Computed values

Formula, Symmetry, System, Functional, Result
Pb₂ZnSnS₄, No. 166, -, DFT (PBEsol), mean atomic volume 23 A^3/atom
Cd3STe2, Imm2, -3% biaxial strain in the (001) plane, r2SCAN meta-GGA, computed bandgap energy 0.9 eV
wurtz-stannite Ag₂HgGeS₄, -, -, r2SCAN meta-GGA, hole eff. mass (directional harmonic avg.) 0.359 m_e
Lu₂CN₂O₂, No. 164, -, MACE-MPA-0 (machine-learned potential), ΔHf -2.4 eV per atom